Calculated properties

When OsSbS in Fdd2, #43 (temperature: 300) is calculated with HSE, the maximum directional lattice thermal conductivity κ_lat at T = 300 K (BTE with HSE06 force constants) is 32.14 W/m-K, the mean phonon thermal conductivity κph at 300 K for isotopically pure material (Boltzmann transport, HSE06) is 29.03 W/m-K, the HSE06-BTE ratio of four-phonon to total scattering for heat-conducting modes at T = 300 K is 1.9 %, the κ-weighted median phonon MFP (HSE06, BTE, 300 K) is 150.9 nm, the HSE06 lattice thermal conductivity in the a direction at 300 K from the phonon BTE is 29.21 W/m-K and the bb component of the lattice thermal conductivity tensor at 300 K (BTE with HSE06 force constants) is 24.00 W/m-K.